Simulation summary

At the rev-vdW-DF2//r2SCAN+rVV10 level, the reaction Al* + 3 F* + 2 H2(g) → Al vacancy + AlH2F(g) + 2 HF(g) at a top Al atom (originally bonded to 6 F) on α-AlF3(01-12) at its sixfold-coordinated site (cell area 1.92 nm²) (remark: r2SCAN+rVV10 missed its lab check on which materials etch) shows an overall reaction energy per atom removed of 8.10 eV.